Computed values

DFT-PBEsol gives a 2D slab of monoclinic HfTiPt2Se8 (space group C2, No. 5) (1 ML) a theoretical band gap of 0.8 eV.
HSEsol gives a 2D slab of monoclinic Hf3TiS5Se3 (space group Cm, No. 8) (2L) a theoretical band gap of 1.1 eV.